Computed values

HSE06 run on zinc blende BP, N interstitial (N_i), defect charge of +1 (remark: from a small supercell, whose images affect the defect strongly) finished: distance from N to B (the nearest B) = 1.40 Å, stretching force constant between N and B (the nearest B) = 32.9 eV/Å², distance from N to P (the 2 nearest P) = 1.69 Å, stretching force constant between N and P (the 2 nearest P) = 16.9 eV/Å²